ωB97X-D3(BJ) run on transition state of the gas-phase protolysis Ru(EtCp)(dmpd) + HCl → Ru(EtCp)Cl + Hdmpd, singlet path, step 1 of 2; Hdmpd: 2,4-dimethyl-1,3-pentadiene, dmpd: 2,4-dimethylpentadienyl finished: distance between the H and C atoms that become bonded in the reaction = 1.36 Å, H-C MBO (bond formed on reaction) = 0.42
r²SCAN+rVV10 run on one Mo atom adsorbed on Ru(0001) containing 25 at.% Mo in the topmost layer (remark: not checked against measurements; the added element's arrangement is assumed) finished: lowest hopping diffusion barrier = 0.999 eV
DFT (r2SCAN) run on Si in Fd-3m, interstitial Mo at the 90° Shockley partial, Burgers vector 1/6⟨112⟩, line along ⟨110⟩, glide plane (111), core structure: glide set, with the double-period reconstruction, one defect per 15.4 Å of line finished: Mo nearest-neighbour distance at the dislocation core (q = 0) = 2.45 Å, q_Löwdin(Mo) at the dislocation core, defect charge q = 0 = 0.18 e, distance r from the core center, most stable site, charge state 0 = 1.8 Å, excess Voronoi cell volume in the defect-free core at its preferred segregation site (charge state 0) = 3.1 %
DFT (PBEsol) run on Sr₄Ti₃O₁₀:La,Al (RP structure, 1 La_Sr and 1 Al_Ti per 2 f.u.), lowest arrangement found, stress-free, space group C2, the ideal Ruddlesden-Popper cell's axes a ≤ b (remark: not checked against measurements; its symmetry isn't settled; includes local shifts around the defects) finished: mean polar displacement Δ_Ti along a = 0.000 Å, average polar displacement of Ti along b = 0.000 Å, average c-axis polar displacement of titanium atoms = 0.004 Å